First-principles data

Q: What does r²SCAN give for Co3RhTi4 (No. 123)?
A: The volume is 13.7 Å³/atom.

Task: estimate the HSE06 result for Cu2Rh5 (No. 71) (-2.4% uniaxial strain along [001]).
Answer: volume 13.0 Å³/atom